Calculated properties

r2SCAN run on Ag at the Σ13 (320)[001] STGB in fcc Cu, most stable site, one solute atom per 0.69 nm² finished: r_min(Ag–Cu) measured from the solute = 2.70 angstrom, net atomic charge of the Ag solute (Bader) = -0.09 e, V_Vor(Ag solute) = 14.3 Å³